DFT results

At the r2SCAN+rVV10 level, aluminum thiophosphate(001) surface (space group P222, no. 16) (2 S termination above AlP and 2 S, from the bulk band edges) shows an electron affinity (EA) of 3.50 eV.
According to r2SCAN with HSE06 band edges, a vacancy on the Si sublattice (V_Si) in BaRh₂Si₉ (space group C2/c, no. 15) (4e site, x = 0, y = 0.75, z = 0.25, in the growth limit that most favours the defect) has a ΔHf (EF = E_VBM + Eg/2) of 1.09 eV.